1. delta-titanium(III) nitride, +2% biaxial strain in the (111) plane: PBEsol wavenumber of the lowest-lying optical phonon at the Brillouin zone centre (negative if imaginary) 500.1 cm^-1
2. AlB in R3̄m: PBEsol phonon resistivity ρ_ph perpendicular to c at T = 300 K 3.541 uOhm cm, ρ_ph(300 K) along c 6.094 uOhm cm, electron-phonon coupling constant λ 0.468, mean free path of electrons at 300 K 20.45 nm
3. Pt₄Ru₃Fe in I4/mmm: HSE06 (remark: not the ground state) density of states N(E) averaged over approximately E_F ± 0.4 eV 0.598 states/eV per atom, spin polarization P close to the Fermi level 18.14 %, largest on-site spin moment 3.711 μ_B
4. Na₂Cs₄PAs in P6̄m2: LDA (remark: doubtful: it includes the strain energy of another functional's geometry) ΔH_f -0.35 eV/atom